First-principles data

Q: What does r²SCAN+rVV10 give for a free-standing (110) film of 3 cation layers cut from monoclinic (P21/c) ZrO2 (bare) (remark: not checked against measurements)?
A: The cation layer 1–2 spacing (numbering from the higher-E_vac side) is 1.459 Å and the cation layer 2–3 spacing (numbering from the higher-E_vac side) is 2.001 Å.